Calculated properties

We ran SevenNet-l3i5 (machine-learned potential) on Sn2SSe (space group Amm2) (remark: doubtful: it includes the strain energy of another functional's geometry) and found that its formation energy is -0.41 eV per atom.
We ran DFT (PBEsol) on Re2Pt2SnSb (space group R3m) and found that its formation energy is 0.62 eV per atom.
We ran SevenNet-l3i5 (machine-learned potential) on H2NbBiO6 (space group R-3) and found that its formation energy is -1.18 eV per atom.
When K2GeBr6 (space group P21/c) is calculated with DFT (r2SCAN), the formation energy is -1.34 eV per atom.
When CoCu (space group P63/mmc) is calculated with PET-OMat-S (machine-learned potential), the formation energy is 0.14 eV per atom.
When Au2PbPBi (space group Amm2) is calculated with DFT (PBEsol), the formation energy is 0.31 eV per atom.
When HfCoPdSi2 (space group Cmme) is calculated with SCAN (remark: doubtful: it includes the strain energy of another functional's geometry), the formation energy is -0.70 eV per atom.
We ran DFT (LDA) on Sn2GeSi (space group Pmm2) and found that its formation energy is 0.10 eV per atom.
We ran SevenNet-l3i5 (machine-learned potential) on MgGa2O4 (space group R3m) and found that its formation energy is -2.11 eV per atom.
We ran DFT (PBE) on Rb2ClBr (space group P4/mmm) and found that its formation energy is -1.84 eV per atom.
We ran DFT (PBEsol) on BaSrBiCl (space group P4/mmm) and found that its formation energy is -1.52 eV per atom.
We ran DFT (PBE) on HfWSe5 (space group I4mm) and found that its formation energy is -0.24 eV per atom.
When In7P3Sb4 (space group R3m) is calculated with PW91 (remark: doubtful: it includes the strain energy of another functional's geometry), the formation energy is -0.12 eV per atom.
When HfTi3O8 (space group Immm) is calculated with TPSS (remark: doubtful: it includes the strain energy of another functional's geometry), the formation energy is -3.18 eV per atom.
When InAlSe3 (space group R-3c) is calculated with SevenNet-l3i5 (machine-learned potential), the formation energy is -0.51 eV per atom.
We ran DFT (PBEsol) on Ta5Cr5N12 (space group P321) and found that its formation energy is -0.87 eV per atom.
We ran DFT (r2SCAN) on HfIrSi2 (space group Pmn21) (remark: doubtful: it includes the strain energy of another functional's geometry) and found that its formation energy is -0.67 eV per atom.
We ran AM05 on TiNbCN (space group P4/mmm) (remark: doubtful: it includes the strain energy of another functional's geometry) and found that its formation energy is -1.16 eV per atom.
We ran PBEsol+D3(BJ) on GaAlNP (space group R3m) and found that its formation energy is -0.59 eV per atom.
We ran PBE+D3(BJ) on In2GaAsSb2 (space group P3m1) and found that its formation energy is -0.10 eV per atom.
When Ti2CoAl3 (space group Pmm2) is calculated with DFT (PBEsol), the formation energy is -0.39 eV per atom.
When TiGeSi (space group F222) is calculated with DFT (PBEsol) (remark: doubtful: it includes the strain energy of another functional's geometry), the formation energy is -0.57 eV per atom.
We ran DFT (PBE) on TaSbS5 (space group Cmcm) (remark: doubtful: it includes the strain energy of another functional's geometry) and found that its formation energy is -0.11 eV per atom.
When HfNbCN (space group R3m) is calculated with DFT (PBEsol), the formation energy is -1.27 eV per atom.